{"compound": "a shorted capacitor of polar (Pca21) ZrO2 (111) between Ru(0001) electrodes", "system": "6 cation planes thick, hcp Ru strained to fit the film, abrupt single-domain model, polarization counted from cubic fluorite, with 1/2 H added for each outermost cation at its top interface, polarized toward the top interface", "method": "r²SCAN+rVV10", "remark": "not checked against measurements", "shift of the top interface's electron barrier from the stoichiometric interface's [eV]": -0.13}
{"compound": "shorted FeCAP made of (001)-oriented Pca21 Hf0.5Zr0.5O2 and (111)-oriented, titanium-terminated TiN electrodes", "system": "8 cation planes thick, ordered alloy, rock-salt TiN strained to fit the film, abrupt single-domain model, polarization counted from cubic fluorite, with Ti in place of all the outermost cations at its top interface, polarized toward the top interface", "method": "LDA on r²SCAN+rVV10 geometries", "remark": "not checked against measurements; sensitive to spin; electrons in the film probably pin an interface's barrier; the film became distorted at an interface; the reference film became distorted at an interface", "shift of the top interface's electron barrier from the stoichiometric interface's [eV]": 0.29}
{"compound": "a shorted capacitor of polar (Pca21) Hf0.5Zr0.5O2 (001) between O-ended RuO2(100) electrodes", "system": "8 cation planes thick, ordered alloy, rutile RuO2 strained to fit the film, abrupt single-domain model, polarization counted from cubic fluorite, with 1/2 O added for each outermost cation at its top interface, polarized toward the top interface", "method": "TASK on r²SCAN+rVV10 geometries", "remark": "not checked against measurements; sensitive to spin in the reference capacitor; the reference film became distorted at an interface", "shift of the top interface's electron barrier from the stoichiometric interface's [eV]": 2.15}
{"compound": "short-circuited Mo(110)/Hf0.5Zr0.5O2(001)/Mo(110) capacitor with a polar Pca2_1 film", "system": "8 cation layers thick, ordered alloy, bcc Mo strained to match the film, abrupt single-domain model, polarization referenced to cubic fluorite, top interface with all outermost cations replaced by Sc and 1/2 O removed per outermost cation, polarization pointing toward that interface", "method": "TASK on r²SCAN+rVV10 geometries", "remark": "not checked against measurements; the film became distorted at an interface", "shift of the top interface's electron barrier from the stoichiometric interface's [eV]": -0.79}
{"compound": "short-circuited Mo(110)/ZrO2(001)/Mo(110) capacitor with a polar Pca2_1 film", "system": "8 cation planes thick, bcc Mo strained to fit the film, abrupt single-domain model, polarization counted from cubic fluorite, with 1/2 O added for each outermost cation at its top interface, polarized toward the top interface", "method": "TASK on r²SCAN+rVV10 geometries", "remark": "not checked against measurements", "shift of the top interface's electron barrier from the stoichiometric interface's [eV]": -0.01}
{"compound": "parallel-plate capacitor of wurtzite-type Al0.67Sc0.33N(0001) with both W(110) plates grounded", "system": "8 cation planes thick, ordered alloy with zigzag chains of the rarer cation, bcc W strained to fit the film, abrupt single-domain model, with 1 N added for each outermost cation at its top interface, polarized toward the top interface", "method": "r²SCAN+rVV10", "remark": "not checked against measurements", "shift of the top interface's electron barrier from the stoichiometric interface's [eV]": 0.43}
{"compound": "TiN/Al0.67Sc0.33N/TiN stack in short circuit ((0001)-oriented wurtzite film, Ti-terminated (111) electrodes)", "system": "8 cation planes thick, ordered alloy with zigzag chains of the rarer cation, rock-salt TiN strained to fit the film, single domain, with Ga in place of all the outermost cations at its top interface, polarized away from the top interface", "method": "RPBE on r²SCAN+rVV10 geometries", "remark": "not checked against measurements; the electrode is strained by up to 5.6%; an interface reacted; carriers spilled into the film in r2SCAN+rVV10, so barriers and fields reflect a pinned band edge, not the interface", "shift of the top interface's electron barrier from the stoichiometric interface's [eV]": -1.37}
{"compound": "TiN/AlN/TiN stack in short circuit ((0001)-oriented wurtzite film, Ti-terminated (111) electrodes)", "system": "8 cation planes thick, rock-salt TiN strained to fit the film, abrupt single-domain model, with 1 N added for each outermost cation at its top interface, polarized away from the top interface", "method": "LDA on r²SCAN+rVV10 geometries", "remark": "not checked against measurements; an electrode reconstructed; sensitive to spin in the reference capacitor", "shift of the top interface's electron barrier from the stoichiometric interface's [eV]": 1.54}
{"compound": "short-circuited W(110)/Hf0.5Zr0.5O2(001)/W(110) capacitor with a polar Pca2_1 film", "system": "8 cation planes thick, ordered alloy, bcc W strained to fit the film, abrupt single-domain model, polarization counted from cubic fluorite, with Mg in place of all the outermost cations and 1 O removed for each outermost cation at its top interface, polarized away from the top interface", "method": "r²SCAN+rVV10", "remark": "not checked against measurements; the film became distorted at an interface", "shift of the top interface's electron barrier from the stoichiometric interface's [eV]": 1.13}
{"compound": "parallel-plate capacitor of wurtzite-type Al0.67Sc0.33N(0001) with both Mo(110) plates grounded", "system": "8 cation planes thick, ordered alloy with zigzag chains of the rarer cation, bcc Mo strained to fit the film, abrupt single-domain model, with Sc in place of all the outermost cations at its top interface, polarized toward the top interface", "method": "RPBE on r²SCAN+rVV10 geometries", "remark": "not checked against measurements", "shift of the top interface's electron barrier from the stoichiometric interface's [eV]": 0.78}
{"compound": "shorted FeCAP made of (001)-oriented Pca21 Hf0.5Zr0.5O2 and (100)-oriented, oxygen-terminated IrO2 electrodes", "system": "8 cation planes thick, ordered alloy, rutile IrO2 strained to fit the film, abrupt single-domain model, polarization counted from cubic fluorite, with 1/2 N added for each outermost cation at its top interface, polarized away from the top interface", "method": "PBEsol on r²SCAN+rVV10 geometries", "remark": "not checked against measurements; an electrode reconstructed; the reference film became distorted at an interface", "shift of the top interface's electron barrier from the stoichiometric interface's [eV]": -0.57}
{"compound": "a shorted capacitor of wurtzite Al0.67Sc0.33N (0001) between Pt(111) electrodes", "system": "8 cation planes thick, ordered alloy with zigzag chains of the rarer cation, fcc Pt strained to fit the film, abrupt single-domain model, with Ga in place of all the outermost cations at its top interface, polarized away from the top interface", "method": "PBEsol on r²SCAN+rVV10 geometries", "remark": "not checked against measurements", "shift of the top interface's electron barrier from the stoichiometric interface's [eV]": -0.22}
{"compound": "short-circuited Ru(0001)/Hf0.5Zr0.5O2(111)/Ru(0001) capacitor with a polar Pca2_1 film", "system": "6 cation planes thick, ordered alloy, hcp Ru strained to fit the film, abrupt single-domain model, polarization counted from cubic fluorite, with Mo in place of all the outermost cations and 1 O added for each outermost cation at its top interface, polarized toward the top interface", "method": "PBEsol on r²SCAN+rVV10 geometries", "remark": "not checked against measurements; rough, as the potential in the film isn't linear; the film became distorted at an interface", "shift of the top interface's electron barrier from the stoichiometric interface's [eV]": 0.26}
{"compound": "a shorted capacitor of polar (Pca21) Hf0.5Zr0.5O2 (001) between Ta-ended TaN(111) electrodes", "system": "8 cation planes thick, ordered alloy, rock-salt TaN strained to fit the film, abrupt single-domain model, polarization counted from cubic fluorite, with 1 O removed for each outermost cation at its top interface, polarized away from the top interface", "method": "r²SCAN+rVV10", "remark": "not checked against measurements; an electrode reconstructed in the reference capacitor", "shift of the top interface's electron barrier from the stoichiometric interface's [eV]": 0.51}
{"compound": "polar Pca2_1 Hf0.5Zr0.5O2(001) slab between two RuAl(110) electrodes held at the same potential", "system": "8 cation planes thick, ordered alloy, CsCl-type RuAl strained to the film, abrupt single-domain model, polarization referenced to cubic fluorite, 1/2 F added per outermost cation at the top interface, P pointing away from the top interface", "method": "RPBE on r²SCAN+rVV10 geometries", "remark": "not checked against measurements", "shift of the top interface's electron barrier from the stoichiometric interface's [eV]": -0.08}
{"compound": "parallel-plate capacitor of wurtzite-type AlN(0001) with both Pt(111) plates grounded", "system": "8 cation planes thick, fcc Pt strained to fit the film, abrupt single-domain model, with 1/3 N removed and 1/3 O added for each outermost cation at its top interface, polarized toward the top interface", "method": "LDA on r²SCAN+rVV10 geometries", "remark": "not checked against measurements; an electrode reconstructed; an electrode reconstructed in the reference capacitor", "shift of the top interface's electron barrier from the stoichiometric interface's [eV]": -0.72}
{"compound": "shorted FeCAP made of (001)-oriented Pca21 HfO2 and (111)-oriented, titanium-terminated TiN electrodes", "system": "8 cation planes thick, rock-salt TiN strained to fit the film, abrupt single-domain model, polarization counted from cubic fluorite, with 1/2 O added for each outermost cation at its top interface, polarized away from the top interface", "method": "TASK on r²SCAN+rVV10 geometries", "remark": "not checked against measurements", "shift of the top interface's electron barrier from the stoichiometric interface's [eV]": -0.18}
{"compound": "metal-ferroelectric-metal stack of (001)-oriented P4mm BaTiO3 and Pt(001) electrodes at zero bias", "system": "17 cation planes thick, ending in TiO2, fcc Pt strained to fit the film, abrupt single-domain model, with Al in place of all the outermost cations at its top interface, polarized toward the top interface, reached by spontaneous reversal from the opposite polarity", "method": "r²SCAN+rVV10", "remark": "not checked against measurements; carriers spilled into the film in r2SCAN+rVV10, so barriers and fields reflect a pinned band edge, not the interface; carriers spilled into the film in r2SCAN+rVV10, so barriers and fields reflect a pinned band edge, not the interface in the reference capacitor", "shift of the top interface's electron barrier from the stoichiometric interface's (with the stoichiometric capacitor polarized the opposite way) [eV]": -0.50}
{"compound": "a shorted capacitor of polar (Pca21) Hf0.5Zr0.5O2 (111) between Rh(111) electrodes", "system": "6 cation planes thick, ordered alloy, fcc Rh strained to fit the film, abrupt single-domain model, polarization counted from cubic fluorite, with 1 O added for each outermost cation at its top interface, polarized toward the top interface", "method": "LDA on r²SCAN+rVV10 geometries", "remark": "not checked against measurements", "shift of the top interface's electron barrier from the stoichiometric interface's [eV]": 0.69}